DFT results

Sr_Hf–W_Hf in monoclinic HfO₂ (P2₁/c) (charge -2, spin 1, about C1 symmetry, nucleus: Hf with 7 O at 2.04 to 2.24 Å, 3.39 Å from the atom with the most spin) was studied in PBEsol on HSE06 geometries (remark: hardly checked against measurements for such a metal; the isotropic part lacks core polarization), where its isotropic hyperfine coupling constant of ¹⁷⁷Hf equals 9.95 MHz and its ¹⁷⁷Hf dipolar HFC A_dip (A∥ = A_iso + 2A_dip) equals 0.28 MHz.